Si(100) slab with H surface coverage of 8.5 atoms per square nanometre, built from the bare p(2×2) surface with buckled dimers, in-plane supercell area: 1.18 nm2 by r2SCAN+rVV10 (remark: a rebuilt layer, which a real surface needn't reach; from a provisional projection) => average back-bond ICOHP to Si before surface modification (bonds that stay intact, surface Si that receives 1 added H) -5.59 eV, mean ICOHP of the intact Si–Si back bonds after modification, for surface Si bonded to 1 added H -5.35 eV